BrCrO (space group Pmmn)
functional: r2SCAN with spin-orbit coupling in second variation
orbital moment of the most magnetic atom in r2SCAN: -0.014 μB

AlLi3S4Zn (space group P21)
functional: r2SCANh
volume: 18.5 Å³ per atom

cubic GaSb
functional: r2SCAN
energy of formation: -0.23 eV per atom
expt.: formation enthalpy = -41.8 kJ/mol (298 K)

Bi2CaS2Te2 (space group Pnma)
functional: rev-vdW-DF2
volume: 28.6 Å³ per atom

F6Pb2Zn (space group Cm)
functional: HSE06
volume: 15.1 Å³ per atom

LaZn3 (space group Cmcm)
functional: PBE
density: 6.76 g/cm³
energy above competing phases: 6 meV/atom
cohesive energy: 2.23 eV/atom
states at Fermi level: 0.88 per eV per atom

Li5Mn3O8 (space group P1)
functional: r2SCAN
net moment: 0.00 μB per atom

Au2BiU2 (space group I4/mmm)
functional: PBE
density: 14.51 g/cm³
energy above competing phases: 148 meV/atom
cohesive energy: 4.28 eV/atom
states at Fermi level: 1.88 per eV per atom

MnPt2Sn2Ta (space group P-4m2)
functional: r2SCAN
volume: 20.2 Å³ per atom

orthorhombic CrI2
functional: r2SCAN+rVV10
calculated least direct gap: 0.91 eV

TaTe4I (space group P-1)
functional: r2SCAN+rVV10
step in the vacuum level across a free layer: 0.00 eV

PtRh3 (space group I4/mmm)
functional: r2SCAN
density: 14.83 g/cm³
cohesive energy: 5.52 eV/atom
states at Fermi level: 1.42 per eV per atom